First-principles data

NbWPtCu (Pmm2) by optB88-vdW => electronic density of states near the Fermi level (within about 0.2 eV) 0.707 states/eV per atom, average band velocity magnitude at EF 3.874 10⁵ m/s
Hg2CdMgTe4 (P4mm, no. 99) by GGA-PBEsol => electronic density of states near the Fermi level (within about 0.2 eV) 0.468 states/eV per atom
Fe2Pd2Ni5 (C2/m), +3% biaxial strain in the (010) plane by HSE06 hybrid DFT => electronic density of states near the Fermi level (within about 0.2 eV) 0.364 states/eV per atom, spin polarisation of the electronic states near the Fermi level -44.00 %, highest spin moment of any atom 3.475 μ_B
Zn4Sr2GeSi3 (P-4m2, no. 115), -1% biaxial strain in the (001) plane by rSCAN => electronic density of states near the Fermi level (within about 0.2 eV) 0.181 states/eV per atom